| formula | symmetry | theory | net magnetic moment μ [Bohr magnetons per atom] |
|---|---|---|---|
| Sr2Ni3Si3P6 | R32 | r²SCAN | 0.00 |
| Rb2CuSb | Cmcm | r2SCAN+rVV10 | 0.00 |
| C3PO3N3 | R3m | r2SCAN+D4 | 0.00 |
| PtCdGa | P4/nmm | r²SCAN | 0.00 |
| Mn3O2(SO4)2 | P-1 | r²SCAN | 0.00 |
| RbBe2CN3 | Pmma | r2SCAN+rVV10 | 0.00 |
| Lu4B3C4 | C2/m | r²SCAN | 0.00 |
| Li2PdCl4 | C2/m | HSEsol | 0.00 |
| La5FePb3 | P63/mcm | r²SCAN | 0.12 |
| LiSc(CO3)2 | R-3 | r²SCAN | 0.00 |
| CoNi2Pt | P4/mmm | r²SCAN | 1.01 |
| Mg2SnS4 | I-4 | r2SCAN+rVV10 | 0.00 |
| BiPtBr | P213 | r2SCAN+rVV10 | 0.00 |
| Cs5GdO4 | C2 | GGA-PBE | 0.70 |
| Li2V3O5 | C2/m | r2SCAN+U | 0.00 |
| Al3O4F | Cc | r²SCAN | 0.00 |